Q: What does LDA give for P substituting for S in 3R-Ta2CS2 (R-3m) (1 in 14) (remark: doubtful: it includes the strain energy of another functional's geometry)?
A: The energy of substitution is 1.85 eV.

Q: What does PBE give for an O atom occupying a N lattice site (site 2 of 6) in monoclinic GaAl5N6 (Cm) (substituted fraction x = 1/18)?
A: The energy of substitution is 0.02 eV.

Q: What does r²SCAN+D3(BJ)-ATM give for a Pt atom occupying a Pd lattice site in monoclinic palladium diarsenide (C2/c) (substituted fraction x = 1/18) (remark: doubtful: it includes the strain energy of another functional's geometry)?
A: The energy of substitution is -0.30 eV.

Q: What does PBE give for a P atom occupying an As lattice site in tetragonal Pt5CdAs (P4/mmm) (substituted fraction x = 1/4)?
A: The energy of substitution is -0.70 eV.

Q: What does rVV10 give for a Pb atom occupying a Mn lattice site in hexagonal MnTaSe2Te2 (P-6m2) (substituted fraction x = 1/4) (remark: not the ground state)?
A: The energy of substitution is 1.79 eV.

Task: estimate the vdW-DF-cx result for a Sb atom occupying a Mg lattice site (site 2 of 3) in orthorhombic Mg5ZnO6 (Cmmm) (substituted fraction x = 1/10) (remark: doubtful: it includes the strain energy of another functional's geometry).
Answer: energy of substitution 7.86 eV

Q: What does WC give for Ti substituting for Hf in HfTaNbC3 (P-3m1) (1 in 6) (remark: doubtful: it includes the strain energy of another functional's geometry)?
A: The energy of substitution is 0.31 eV.

Task: estimate the LDA result for a Si atom occupying a N lattice site (next to 4 In, 1 Sc and 1 Y) in tetragonal YScInN3 (I4mm) (substituted fraction x = 1/15) (remark: doubtful: it includes the strain energy of another functional's geometry).
Answer: energy of substitution 4.75 eV

Task: estimate the WC result for a W atom occupying a Ti lattice site in rhombohedral CrTiN2 (R-3m) (substituted fraction x = 1/7) (remark: doubtful: it includes the strain energy of another functional's geometry).
Answer: energy of substitution 3.87 eV

Q: What does PBEsol give for an Au atom occupying a Hg lattice site in monoclinic Hg2ZnTe3 (C2) (substituted fraction x = 1/8) (remark: doubtful: it includes the strain energy of another functional's geometry)?
A: The energy of substitution is 0.43 eV.

Q: What does SevenNet-0 (machine-learned potential) give for a Sb atom occupying a Cd lattice site (4-fold site) in trigonal Cd2AsBr (P3m1) (substituted fraction x = 1/18)?
A: The energy of substitution is 0.33 eV.

Task: estimate the r²SCAN result for a Sr atom occupying a Th lattice site in tetragonal ThCu2Si2 (I4/mmm) (substituted fraction x = 1/5).
Answer: energy of substitution 0.81 eV

Q: What does PBE+D3 give for a Sn atom occupying a Bi lattice site (site 1 of 3) in a sheet of Bi3SbSe3Te3 (substituted fraction x = 1/6) (remark: doubtful: it includes the strain energy of another functional's geometry)?
A: The energy of substitution is 0.19 eV.

Q: What does LDA give for a S atom occupying an O lattice site (site 1 of 4) in orthorhombic CdSn5O6 (Pmm2) (substituted fraction x = 1/12) (remark: doubtful: it includes the strain energy of another functional's geometry)?
A: The energy of substitution is 2.74 eV.

Q: What does PBEsol give for a Fe atom occupying a Ni lattice site in cubic Laves phase ScNi2 (substituted fraction x = 1/16)?
A: The energy of substitution is 0.60 eV.

Task: estimate the r²SCAN result for Sb substituting for S in PdSeS (P21/c) (1 in 8) (remark: doubtful: it includes the strain energy of another functional's geometry).
Answer: energy of substitution 0.31 eV

Q: What does MACE-MPA-0 (machine-learned potential) give for a Hf atom occupying a Zr lattice site in hexagonal zirconium trichloride (P63/mcm) (substituted fraction x = 1/6) (remark: doubtful: it includes the strain energy of another functional's geometry)?
A: The energy of substitution is 0.15 eV.

Q: What does PET-MAD-S 1.6 (machine-learned potential) give for In substituting for Ge (next to 5 Ge and 5 W) in WGeSi (Amm2) (1 in 8)?
A: The energy of substitution is 1.13 eV.

Q: What does PBE give for a Cs atom occupying a K lattice site in elpasolite Rb2KGaF6 (Fm-3m) (substituted fraction x = 1/4)?
A: The energy of substitution is 0.98 eV.

Q: What does PBE give for Si substituting for Ge (next to 3 Ir and 6 Pd) in IrPdGe (P31m) (1 in 9)?
A: The energy of substitution is -0.81 eV.

Q: What does MACE-MPA-0 (machine-learned potential) give for a Si atom occupying a Ga lattice site in cubic Li2AuGa (F-43m) (substituted fraction x = 1/8)?
A: The energy of substitution is 0.24 eV.

Q: What does SevenNet-l3i5 (machine-learned potential) give for an In atom occupying a Cd lattice site in orthorhombic Cd2HgS3 (Imm2) (biaxial ε_∥ = -0.75% on (001), doping level 1/10)?
A: The energy of substitution is 0.08 eV.

Task: estimate the PBE result for a Sc atom occupying a Ti lattice site in CsCl-type TiRu (substituted fraction x = 1/16) (remark: doubtful).
Answer: energy of substitution 0.33 eV

Task: estimate the PBE result for a Se atom occupying an As lattice site in zinc-blende indium arsenide (substituted fraction x = 1/16).
Answer: energy of substitution -0.11 eV

Q: What does PBE give for a Pb atom occupying a Re lattice site in tetragonal Ti2ReB2 (P4/mbm) (substituted fraction x = 1/6) (remark: doubtful: it includes the strain energy of another functional's geometry)?
A: The energy of substitution is 3.12 eV.

Q: What does PBEsol give for a Se atom occupying a Cl lattice site (next to 6 K) in trigonal K2NaCl3 (P-3m1) (substituted fraction x = 1/12)?
A: The energy of substitution is 3.54 eV.

Task: estimate the r²SCAN+D3(BJ) result for Bi substituting for Si (site 5 of 5) in Si5C3Ge2 (Cm) (1 in 15) (remark: doubtful: it includes the strain energy of another functional's geometry).
Answer: energy of substitution 2.22 eV

Q: What does PET-MAD-S 1.6 (machine-learned potential) give for Bi substituting for Hf in HfZrCN (P4/mmm) (1 in 8)?
A: The energy of substitution is 6.69 eV.

Q: What does RPBE give for a Zn atom occupying an Al lattice site in tetragonal thallium tetrafluoroaluminate (I4/mcm) (substituted fraction x = 1/4)?
A: The energy of substitution is 6.58 eV.

Task: estimate the PET-MAD-S 1.6 (machine-learned potential) result for a substitutional Sn dopant in cubic titanium (Fm-3m) (substituted fraction x = 1/27).
Answer: energy of substitution -1.49 eV

Q: What does AM05 give for an As atom occupying a P lattice site in hexagonal lithium phosphide (P63/mmc) (biaxial ε_∥ = +2% on (0001), doping level 1/18) (remark: doubtful: it includes the strain energy of another functional's geometry)?
A: The energy of substitution is -0.09 eV.

Q: What does PET-OMAD-S (machine-learned potential) give for P substituting for Ge (site 2 of 6) in Sn2Ge3Si3 (P1) (1 in 12)?
A: The energy of substitution is 0.21 eV.